First-principles data

OH-terminated m-HfO₂(-111) (terminal OH: 2.3 nm⁻², bridging OH: 2.3 nm⁻²), surface Hf atom (bonded to 6 O, and to F of the adsorbate; 1.9 Å below the adsorbate-free surface's top heavy atom) beside intact adsorbed HF, θ = 0.76 nm⁻²
functional: r2SCAN+rVV10
remark: at best metastable, as a reacted form is lower
shortest bond length Hf-O: 2.02 Å
longest bond length Hf-O: 2.21 Å
bond length Hf-F (to the adsorbate): 2.30 Å